{"compound": "Ni7Sn3", "space_group": "No. 12", "method": "MACE-MPA-0 (machine-learned potential)", "bulk modulus [GPa]": 152}
{"compound": "LaCeMn2Al6", "space_group": "No. 225", "method": "PBEsol", "density [g/cm³]": 4.810, "mean distance to the nearest neighbour [Å]": 2.471, "lattice constant a [Å]": 9.128, "mean distance from the Ce site to its 12 nearest neighbours [Å]": 3.227}
{"compound": "Ba3SrGe2O8", "space_group": "No. 38", "method": "HSE06", "calculated band gap [eV]": 4.29}
{"compound": "CsPH", "space_group": "No. 12", "system": "fixed CsAsH cell", "method": "SCAN", "calculated smallest direct gap [eV]": 1.124}
{"compound": "CdZr3N", "space_group": "Cmcm", "method": "PBEsol", "formation energy [eV per atom]": -0.92}
{"compound": "Ti3Co2Cu2", "space_group": "No. 139", "system": "under 3 GPa pressure", "method": "EAM (force field)", "volume [Å³ per atom]": 13.7}
{"compound": "SrVF6", "space_group": "No. 166", "method": "ωB97X", "calculated band gap [eV]": 8.95}
{"compound": "PbZn3S4", "space_group": "R3m", "method": "PBEsol", "electron effective mass [electron masses]": 0.64}